First-principles data

| crystal | space group | system | method | mean atomic volume [A^3/atom] |
|---|---|---|---|---|
| orthorhombic Hg2SeTe2Zn | No. 44 | at a pressure of 1.5 GPa | PET-OMat-S (machine-learned potential) | 31.1 |